Simulation summary

According to r2SCAN+rVV10, the reaction In-O + NH3 → In-NH2 + H-O of one molecule with one In-O bond in amorphous InGaZnO4 (at one 2.13 Å bond picked as typical, with the attacked In bonded to 5 O, and the leaving O to 1 Ga, 2 Zn and 1 In at angles of 110°, 114° and 116° to the bond, in the product) (remark: a learned potential made the glass; other bonds change too) has a q_Bader(attacked In) of 1.86 e, a partial charge (Bader) on the leaving O of -1.29 e, a Bader charge on the N atom of the molecule of -1.45 e and a Bader charge on the transferred H atom of 0.60 e.